With ωB97M-V/SMD//B3LYP-D4, we obtain for Si-H bond breaking by aqueous OH⁻ etchant on silicon (Si(SiH3)3-H cluster model) (plus 3 explicit H2O, etchant conc. 1 M, proceeding associatively) (remark: this method missed its lab check; the change with temperature is unreliable) a Gibbs free energy barrier at 80 °C (largest rise from the reactants or any preceding minimum) of 86.3 kJ/mol and a log10 of the Eyring rate constant per bond (s⁻¹) at 80 °C and 1 M etchant of 0.1.
Calculations on a Co interstitial defect in Al7ScN8 (Cm, no. 8) (ordered phase of the alloy, optimal growth conditions for incorporation, Co chemical potential 0 eV relative to its elemental reference) with r2SCAN with HSE06 band edges (remark: a lower state may be missing; not converged with the cell's size; not checked against measurements) yield a formation energy (charge -2, Fermi level at VBM) of 15.21 eV.
With optB88-vdW//rev-vdW-DF2, we obtain for the reaction Si(CH3)(N(CH3)2)* → SiN(CH3)2* + CH3* on Mo(110) (remark: the same calculation in rev-vdW-DF2 missed its lab check) an activation energy from the adsorbed reactant of 1.02 eV.
With rev-vdW-DF2//r2SCAN+rVV10, we obtain for SiCl4 adsorbed on GaN(10-10), with one NH2 on each top Ga and one H on each top N (coverage 1.01 per nm², intact) (remark: not checked against measurements; at best metastable, as a reacted form is lower in r2SCAN+rVV10) a binding energy to the surface (negative if bound) of -1.02 eV.